PBEsol run on SrAl2O4 (C2), -0.75% biaxial strain in the (010) plane (remark: without LO-TO splitting) finished: highest Γ-point phonon frequency = 900 cm^-1
r²SCAN+D3(BJ) run on Sr3Lu2Ag2O5Se2 (I4/mmm) finished: mean atomic volume = 18 Å³ per atom
PBEsol on HSE06 bands + spin-orbit coupling run on zinc blende BN, +2.4% equibiaxial strain in (110) finished: directionally averaged electron mobility at 300 K = 860.3 cm²/(V s), mean electron mobility in the plane of strain at 300 K = 854.8 cm²/(V s), 300 K electron mobility, perpendicular to the plane of strain = 871.1 cm²/(V s), hole mobility μh at 300 K (averaged over directions) = 381.3 cm²/(V s), average hole mobility in the strained plane at 300 K = 232.3 cm²/(V s), component of the hole mobility tensor normal to the strained plane at 300 K = 679.3 cm²/(V s) [experiment: unstrained BN (cubic, F-43m): electron mobility = 200 cm²/(V s) (300 K), hole mobility = 500 cm²/(V s) (300 K)]
HSEsol run on CaO (P63/mmc) finished: computed lowest direct band-gap energy E_dir = 4.400 eV [experiment: CaO (NaCl type, Fm-3m): smallest direct gap = 6.88 eV (single crystal, 2 K, direct gap at X point)]
HSE06 run on intermetallic Fe2Al3 (P-3m1) (remark: not the ground state) finished: net spin moment = 0.9 μB/atom
HSE06 run on intermetallic Y3Pd2Ga (P4/mmm) finished: computed Eg = 0.0 eV
PET-OMat-S (machine-learned potential) run on sodium thallium selenide (NaTlSe2) (R3m) finished: elastic stiffness c11 = 36.91 GPa, elastic stiffness c12 = 45.56 GPa, elastic stiffness c13 = 13.86 GPa, elastic stiffness c33 = 62.92 GPa, elastic stiffness c44 = 6.65 GPa
PBEsol run on lanthanum iridium antimonide (LaIrSb) (I41md) (remark: without LO-TO splitting) finished: highest Γ-point phonon frequency = 224 cm^-1
HSE06 run on magnesium yttrium fluoride (MgY2F8) (C2/m), -1.5% uniaxial deformation along [010] finished: computed lowest direct band-gap energy E_dir = 9.606 eV
r2SCAN run on intermetallic TiTa4Mo (C2/m), +0.75% uniaxial deformation along [100] finished: a = 10.37 Å, b-axis lattice constant = 3.218 Å, lattice constant c = 6.616 Å, mass density = 13.76 g/cm^3, mean nearest-neighbor separation = 2.775 Å, minimum distance from Mo to its nearest neighbors = 2.737 Å
rVV10 run on NbW2S4Te2 (Cm), under 3 GPa finished: electronic DOS in a window of about ±0.2 eV centered on the Fermi energy = 0.442 states/eV per atom
r2SCAN run on MgPbSeS (P1) finished: electron effective mass = 0.48 m_e
LDA run on Na2YAgI2Br4 (P1) finished: computed Eg = 2.9 eV
HSE06 run on magnesium yttrium zirconium carbide (MgYZr2C) (P4/mmm) finished: electronic DOS in a window of about ±0.2 eV centered on the Fermi energy = 0.418 states/eV per atom
PBEsol run on Ru2CO (R3m) (remark: doubtful: the cell is unstable against strain in DFT) finished: elastic stiffness c11 = 335.6 GPa, elastic stiffness c12 = 279.4 GPa, elastic stiffness c13 = 179.8 GPa, elastic stiffness c33 = 237.4 GPa, elastic stiffness c44 = -72.85 GPa
HSE06 run on intermetallic MgHfPtZn (F-43m), +1.5% biaxial strain in (001), no Poisson relaxation finished: computed Eg = 0.0 eV